{"formula": "Ga2S2Se", "sg": "Cc", "case": "-2% biaxial strain parallel to (001)", "xc": "r2SCAN meta-GGA", "volume [Å³ per atom]": 22.5}
{"formula": "Na3Hg2In3Te8", "sg": "P-4", "xc": "GW (G₀W₀@HSE06)", "theoretical band gap [eV]": 1.55}
{"formula": "HfSnS4", "sg": "P3m1", "case": "+1.5% biaxial strain parallel to (0001)", "xc": "PBE0-1/3", "theoretical smallest direct gap [eV]": 3.849}
{"formula": "FeIr2Rh2", "sg": "Cm", "xc": "PET-OMat-S (machine-learned potential)", "remark": "not the ground state", "bulk modulus [GPa]": 227}
{"formula": "Nb4CN", "sg": "P-3m1", "xc": "HSE06 hybrid DFT", "lowest optical phonon at the zone centre (negative if imaginary) [cm⁻¹]": 82.64}
{"formula": "SnSi5C6", "sg": "C222", "xc": "DFT (PBEsol)", "mean electron effective mass [electron masses]": 0.32}
{"formula": "MgSnF6", "sg": "P312", "xc": "r2SCAN meta-GGA", "lattice constant a [Å]": 4.943, "lattice constant c [Å]": 4.709, "density [g/cm³]": 4.284, "mean distance to the nearest neighbour [Å]": 1.977}
{"formula": "ThOHCl", "sg": "R-3m", "xc": "rVV10", "volume [Å³ per atom]": 17.0}
{"formula": "PbSiTeO6", "sg": "P312", "xc": "r2SCAN meta-GGA", "formation energy [eV per atom]": -1.77}
{"formula": "Mo2WAl", "sg": "Fm-3m", "case": "on the lattice of Ti2WAl", "xc": "MS2", "density of states within about 0.2 eV of the Fermi level [states/eV per atom]": 0.897, "mean Fermi velocity [10⁵ m/s]": 4.159}
{"formula": "Zn2SnSeS3", "sg": "Cm", "xc": "PBEsol+U", "hole mass (harmonic mean over directions) [m_e]": 0.436}
{"formula": "Y6C3Se2S", "sg": "C2/m", "case": "at 4.5 GPa", "xc": "MACE-MPA-0 (machine-learned potential)", "volume [Å³ per atom]": 19.1}
{"formula": "Mg6IrRh2", "sg": "P-3m1", "xc": "DFT (PBEsol)", "elastic constant C33 [GPa]": 155.3, "elastic constant C44 [GPa]": 39.18, "Poisson's ratio (Hill average)": 0.280, "longitudinal speed of sound in a polycrystal [km/s]": 4.908, "transverse speed of sound in a polycrystal [km/s]": 2.714, "elastic Debye temperature [K]": 354.4}
{"formula": "RhSn", "sg": "P6_3/mmc", "xc": "HISS", "density of states within about 0.2 eV of the Fermi level [states/eV per atom]": 0.270}
{"formula": "rock-salt lead(II) selenide", "case": "-1% biaxial strain parallel to (110)", "xc": "rev-vdW-DF2", "energy relative to the unstrained cell [meV/atom]": 1.882, "mean in-plane stress, positive in tension [GPa]": -0.997}
{"formula": "TiHf4", "sg": "R-3m", "xc": "MACE-MPA-0 (machine-learned potential)", "volume [Å³ per atom]": 21.7}